First-principles data

tetragonal Ag2BaGeS4(100) covered by L21 Co2FeAl(111) by r²SCAN+rVV10 (remark: this method failed a lab check: work of separation) → separation work 1.98 J/m²
Cu(111)/LaPO4(010) stack by r²SCAN+rVV10 (remark: this method failed a lab check: a work of adhesion's change between two substrates) → ideal work of separation (W_sep) 0.59 J/m², adhesion work (no more than twice the surface energy of the metal) 0.59 J/m², equilibrium contact angle 133 °